First-principles data

B19 MoIr [Pmma, no. 51], biaxial ε_∥ = -2%, (001) plane by GGA-PBEsol => lowest optical phonon at the zone centre (negative if imaginary) 119.8 cm⁻¹
H1 K1 Na1 Sb1 [P3m1, no. 156] by MACE-MPA-0 (machine-learned potential) => lowest optical phonon at the zone centre (negative if imaginary) 54.57 cm⁻¹
Li1 Ta1 Te2 [P6_3/mmc, no. 194] by HSE => lowest optical phonon at the zone centre (negative if imaginary) 30.79 cm⁻¹
ordered Mo0.5W0.5O2 [P-42_1m, no. 113] by GGA-PBEsol => lowest optical phonon at the zone centre (negative if imaginary) 124.3 cm⁻¹